{"formula": "Cu3O4Sn", "sg": "Pmm2, orthorhombic", "xc": "PBEsol", "atomic volume [A^3/atom]": 12.5}
{"formula": "Bi2SSc2Tl2", "sg": "I4/mmm, tetragonal", "xc": "LDA", "average DOS within approximately ±0.2 eV of the Fermi level [states/eV per atom]": 0.247}
{"formula": "Co2CuPtSi6Ti2", "sg": "Pm, monoclinic", "xc": "MACE-MPA-0 (machine-learned potential)", "remark": "without LO-TO splitting", "top zone-centre optical mode [cm⁻¹]": 395}
{"formula": "Sn4H8N2S2", "sg": "C2/c", "xc": "r2SCAN+rVV10+SOC", "computed electronic band gap [eV]": 1.78}
{"formula": "Cr4Ni2PdPt", "sg": "Cmmm, orthorhombic", "case": "external pressure of 10 GPa", "xc": "HSE06", "computed electronic band gap [eV]": 0.00}
{"formula": "CoY3Zn2", "sg": "P4/mmm, tetragonal", "xc": "MS-B86bl", "computed electronic band gap [eV]": 0.00}
{"formula": "CGaNb2", "sg": "R3m, rhombohedral", "xc": "PBEsol", "elastic stiffness coefficient c13 [GPa]": 133.7, "elastic stiffness coefficient c33 [GPa]": 311.1, "elastic stiffness coefficient c44 [GPa]": 136.5, "νH": 0.242, "longitudinal acoustic velocity (polycrystalline average) [km/s]": 6.697, "polycrystalline shear wave velocity [km/s]": 3.907}
{"formula": "GeSe4Sn3", "sg": "R3m, rhombohedral", "xc": "PET-MAD-S 1.6 (machine-learned potential)", "atomic volume [A^3/atom]": 28.4}
{"formula": "Sc4In3N7", "sg": "I4/mmm", "case": "at 12 GPa", "xc": "SOGGA11-X", "computed minimum direct band gap [eV]": 3.468, "median optical transition energy [eV]": 8.868}
{"formula": "Cd3Se2Te", "sg": "P-3m1", "xc": "r2SCAN+rVV10", "atomic volume [A^3/atom]": 24.4}
{"formula": "Cl5Hf2O", "sg": "I4/mmm, tetragonal", "case": "+1% biaxial strain parallel to (001)", "xc": "HSE06", "computed electronic band gap [eV]": 0.00}
{"formula": "CoNi3", "sg": "P-6m2, hexagonal", "xc": "r2SCAN", "net spin moment [μB/atom]": 1.03, "experiment": "CoNi3 (Fm-3m): saturation moment per atom = 0.9 μB (extrapolated to 0 K and infinite field, magnetic induction)"}